crystal, space group, case, functional, remark, tensile surface stress τ averaged over in-plane directions [N/m]
EuF2, Fm-3m, "(111) slab, F-terminated, with Eu beneath", r2SCAN, -, 1.0
C40 TaSi2, P6222, "(10-11) slab, terminated by a half layer of Si, with Si beneath", r2SCAN, -, 2.5
Mn2HfWO8, Cmmm, "(010) slab, terminated by 2 O, with Mn2HfWO4 beneath", r2SCAN+U, -, 0.6
C12H12CdO6, C2221, "(011) slab, H-terminated, with HO beneath", r2SCAN+rVV10, -, 0.2
AgCu3F6, C2/m, "(20-1) slab, terminated by 2 F, with F, pattern: 2 of 2 that end so beneath", r2SCAN, -, 1.1
HoCuS2, Pnma, "(001) slab, Cu-terminated, with a half layer of S and 2 Ho beneath", r2SCAN, 4f levels left out, 0.3
AgSiF5, C2/c, "(010) slab, terminated by 2 F, with Ag beneath", r2SCAN, -, 0.2
CrSnO4, P21/c, "(001) slab, O-terminated, with O and CrSn beneath", r2SCAN, -, 1.1
ZnInGaO4, R3m, "(11-20) slab, ZnInGaO4-terminated, with ZnInGaO4 beneath", r2SCAN, -, 1.2
Hf2NbC3, P-3m1, "(10-12) surface, ending in Hf2NbC3 over Hf2NbC3", r2SCAN, -, 3.0
SrPdPtBi2, P21/m, "(100) slab, Bi-terminated, with SrPdBi beneath", r2SCAN+rVV10, -, 1.3
HgP2, Pna21, "(110) slab, Hg-terminated, with HgP2 beneath", r2SCAN, -, 0.0
Ca3Ir(CN)3, P63/m, "(11-20) slab, terminated by N (out of CN), with Ca (out of CaC), N, C (out of CaC), Ca, C (out of CN) and CaN beneath", r2SCAN, -, 0.9
TiWO4, Cmmm, "(111) slab, terminated by 2 O, with TiW beneath", r2SCAN+U, -, 0.8
WNiP2, P63/mmc, "(10-10) slab, P-terminated, with WNi beneath", r2SCAN, -, 1.7
Gd5In3O, I4/mcm, "(102) surface, ending in Gd over In", r2SCAN, -, 0.4
chalcopyrite AgInSe2, I-42d, "(110) surface, ending in AgInSe2 over AgInSe2", r2SCAN+rVV10, -, 0.6
Ti3SiC, Cmcm, "(130) slab, Si-terminated, with Ti beneath", r2SCAN, -, 2.2
Ba3Sb4O, P21/c, "(010) surface, ending in BaSb over 2 Sb", r2SCAN+rVV10, -, 0.1
ullmannite NiSbS, -, "(110) slab, S-terminated, with Ni beneath", r2SCAN, -, 1.7
CsDyCdTe3, Cmcm, "(010) surface, ending in half a plane of Cs over 2 Te", r2SCAN+rVV10, 4f levels left out, 0.0
SrIn4, C2/m, "(010) slab, SrIn4-terminated, with SrIn4 beneath", r2SCAN, -, 0.5
La2Rh6B, Fm-3m, "(110) slab, terminated by a half layer of Rh, with La2Rh2B beneath", r2SCAN, -, 1.8
Y3Au2In, P4/mmm, "(103) surface, ending in Y over YAu2In", r2SCAN, -, 1.5
Mo5B2P, I4/mcm, "(101) surface, ending in half a plane of P over Mo", r2SCAN, -, 2.5
YScAl2, P4/mmm, "(100) surface, ending in half a plane of Al over YSc", r2SCAN, -, 0.9
LaPdP, P63/mmc, "(10-10) slab, PdP-terminated, with 2 La beneath", r2SCAN, -, 0.6
anorpiment (As2S3), P-1, "(010) surface, ending in S over S and As", r2SCAN+rVV10, -, -0.2
Ca2AgSi3, Fmmm, "(111) slab, AgSi-terminated, with 2 Ca beneath", r2SCAN, -, 0.3
Ba2CoAuN, P4/mmm, "(001) surface, ending in half a plane of CoAu over Ba2N", r2SCAN, -, 1.0
Cr5S8, C2/m, "(20-1) slab, terminated by a half layer of Cr, with 3 S beneath", r2SCAN, -, 0.2
Sr2FeMoO6, I4/m, "(001) surface, ending in half a plane of Sr2O2 over FeMoO4", r2SCAN, -, 0.0